Crystal; Space group; System; Functional; Remark; Result
Y3Ni2MnAl3; P-62m; up-up-down spin configuration; WC; -; maximum local spin moment 2.652 Bohr magnetons
Ti3Co4Ag; P3m1; -; r²SCAN; doubtful: it includes the strain energy of another functional's geometry; heat of formation 0.2 eV/atom
Cs2GeClBr3; Immm; -; PET-OMAD-S (machine-learned potential); -; mean atomic volume 36 A^3/atom
IrNiAg3Ru2; Cm; -; PBEsol+DMFT; -; "largest long-lived d-shell local moment in the paramagnetic state 0.662 Bohr magnetons; maximum equal-time d-shell moment 1.682 Bohr magnetons; quasiparticle mass enhancement factor m*/mb 1.584"